Simulation summary

Within r2SCAN molecular dynamics, the recoil ejection of HfF from the surface of hydroxylated monoclinic HfO2(001), with 7.6 bridging OH per nm², then modified (OH replaced by F: 5.7 per nm²) (outward-normal kick to the whole HfF group incl. shared ligands, 4 Hf-O, 1 Hf-F and 1 F-Hf bonds to the surface, Hf 1.16 Å below the highest atom, 1.06 nm² cell, 0 K, one trajectory, 16.4 eV recoil, departing fragment = kicked atoms plus ligands that stayed on them, minus any that broke away) (remark: may be off, as the trajectory didn't conserve energy well) is found to have a kinetic energy of the departing fragment along the normal (at 13.3 fs) of 14.16 eV, a kinetic energy of the departing fragment along the normal (at 28.3 fs) of 11.11 eV, a kinetic energy of the departing fragment along the normal (at 43.3 fs) of 8.74 eV, a kinetic energy of the departing fragment along the normal (at 62.8 fs) of 6.12 eV, a kinetic energy of the departing fragment along the normal (at 85.3 fs) of 3.10 eV and a kinetic energy of the departing fragment along the normal (at 118.3 fs) of 2.12 eV.